Computed values

At the DFT-PBE level, magnesium orthosilicate (I4/mmm) (pressure: 5 GPa) shows a (V − V0)/V0 of -2.570 %.
According to DFT-PBE, a two-dimensional crystal of PtTiSTe₃ (strained +1.5% along both in-plane axes) (remark: doubtful) has a workfunction of 4.46 eV.
At the DFT-PBE level, magnesium metagermanate (C2/m) (uniaxial strain ε = +0.75% along [100]) shows a hole effective mass (harmonic mean over directions) of 3.069 mₑ, a total energy per atom referenced to zero strain of 0.222 meV atom⁻¹ and a uniaxial stress (tension positive) of 0.809 GPa.
At the MACE-MPA-0 (machine-learned potential) level, CaMgPt3O8 (R3m) shows a bulk elastic modulus of 119 GPa.